First-principles data

Within DFT-PBE, Ge4SnSiN8 (Pm, no. 6) is found to have an average electron effective mass of 0.25 mₑ. Within DFT-PBE, InGa2AlO6 (Cm, no. 8) is found to have an average electron effective mass of 0.26 mₑ. Within DFT-PBE, Li4GeS3O (Cmc2_1, no. 36) is found to have an average electron effective mass of 0.83 mₑ. A 2D form of AlGaCl6 (C2, no. 5) (2-layer) was studied in PBE+D4 (remark: doubtful), where its average electron effective mass equals 1.18 mₑ. Within AM05, MgZnSe2 (P63mc) is found to have an average electron effective mass of 0.13 mₑ. CdHg2ZnS4 (Amm2, no. 38) was studied in DFT-PBEsol (remark: doubtful: the gap is so narrow that the bands may be inverted), where its average electron effective mass equals 0.05 mₑ. Pb2LaNbS2O4 (Pmm2, no. 25) was studied in DFT-PBE, where its average electron effective mass equals 0.43 mₑ. Within DFT-PBEsol, In4AlP2As3 (I-4m2, no. 119) is found to have an average electron effective mass of 0.03 mₑ. HfZrO4 (I4_1/a, no. 88) was studied in DFT-PBEsol, where its average electron effective mass equals 0.80 mₑ. A 2D form of W2SSe3 (C2/m, no. 12) (1 ML) was studied in rev-vdW-DF2 (remark: doubtful), where its average electron effective mass equals 0.44 mₑ. Within DFT-PBEsol, a 2D form of MoSeTe (P-3m1, no. 164) (4-layer) is found to have an average electron effective mass of 0.59 mₑ. Within rVV10, In2BrI (Amm2, no. 38) is found to have an average electron effective mass of 0.21 mₑ. Within DFT-PBE, Bi2Ge2O7 (Fd-3m, no. 227) is found to have an average electron effective mass of 0.59 mₑ. Be2Zn3SeSTe3 (Pm, no. 6) was studied in revPBE, where its average electron effective mass equals 0.16 mₑ. Sb2SeSTe (P2/m, no. 10) was studied in PBE+D3(BJ), where its average electron effective mass equals 0.12 mₑ. InGa3Se4 (Cm, no. 8) was studied in rev-vdW-DF2, where its average electron effective mass equals 0.08 mₑ. Within PBE+D3(BJ), GaAl4As2P3 (P1, no. 1) (remark: doubtful) is found to have an average electron effective mass of 0.33 mₑ. Within DFT-PBE, CsKPdBr4 (Pmmm, no. 47) (remark: doubtful) is found to have an average electron effective mass of 1.03 mₑ. A 2D form of YBr3 (C2/m, no. 12) (3-layer) was studied in PBE+D3(BJ) (remark: doubtful), where its average electron effective mass equals 1.03 mₑ. Within vdW-DF-C09, Ge3SnSi2N8 (Pm, no. 6) is found to have an average electron effective mass of 0.30 mₑ. Within DFT-PBE, In2SiGeO7 (Imma, no. 74) is found to have an average electron effective mass of 0.22 mₑ. Sn2GeSeTe2 (P2_1/m, no. 11) was studied in DFT-PBE (remark: doubtful: the gap is so narrow that the bands may be inverted), where its average electron effective mass equals 0.10 mₑ. Within SCAN, Al2NP (Pmn2_1, no. 31) (remark: doubtful) is found to have an average electron effective mass of 0.38 mₑ. thenardite (Na2SO4) was studied in WC, where its average electron effective mass equals 0.53 mₑ.